First-principles data

gaseous SiEt(NMe2)2 (name: bis(dimethylamido)(ethyl)silicon) was studied in binary-encounter-Bethe (BEB) theory on G0W0 levels//ωB97X-D3(BJ) (remark: not checked against measurements), where its electron energy at the ionization cross section maximum equals 70 eV.
gaseous ZnEt(vinyl) (name: ethyl(vinyl)zinc) was studied in binary-encounter-Bethe (BEB) theory on G0W0 levels//ωB97X-D3(BJ) (remark: not checked against measurements), where its electron energy at the ionization cross section maximum equals 76 eV.
gaseous Te(iPr) (name: isopropyltellurium) was studied in binary-encounter-Bethe (BEB) theory on G0W0 levels//ωB97X-D3(BJ) (remark: not checked against measurements; a structure keeps a stray imaginary mode), where its electron energy at the ionization cross section maximum equals 62 eV.
gaseous NiPr2 (name: diisopropylaminyl radical) was studied in binary-encounter-Bethe (BEB) theory on G0W0 levels//ωB97X-D3(BJ) (remark: not checked against measurements), where its electron energy at the ionization cross section maximum equals 74 eV.
gaseous Si(CH2Ph)F3 (name: (benzyl)trifluorosilane) was studied in binary-encounter-Bethe (BEB) theory on G0W0 levels//ωB97X-D3(BJ) (remark: not checked against measurements), where its electron energy at the ionization cross section maximum equals 83 eV.
gaseous nBuOH (name: 1-butanol) was studied in binary-encounter-Bethe (BEB) theory on G0W0 levels//ωB97X-D3(BJ) (remark: not checked against measurements), where its electron energy at the ionization cross section maximum equals 77 eV.
Within binary-encounter-Bethe (BEB) theory on G0W0 levels//ωB97X-D3(BJ), gaseous SiFI3 (name: fluorotriiodosilane) (remark: not checked against measurements) is found to have an electron energy at the ionization cross section maximum of 58 eV.
gaseous Se(NH2)(OtBu) (name: amido(tert-butoxo)selenium) was studied in binary-encounter-Bethe (BEB) theory on Hartree-Fock orbitals with an ωB97M-V threshold (remark: not checked against measurements), where its electron energy at the ionization cross section maximum equals 76 eV.